| Formula | System | Method | Remark | Height of Ag relative to the top atomic plane of the clean surface [Å] | off-site relaxation distance of silver [Å] | Minimum Ag–Si interatomic distance [Å] | Minimum Ag–Ti interatomic distance [Å] | Bader charge on Ag [e] | max. host atom displacement [Å] |
|---|---|---|---|---|---|---|---|---|---|
| single Ag_Si substitution in the top atomic plane of the Si-terminated (021) surface of C49-TiSi2 | lattice constants in the order a < c < b | rev-vdW-DF2 | the real surface would probably be partly covered by its own adatoms | 0.40 | 0.60 | 2.68 | 2.80 | -0.30 | 0.12 |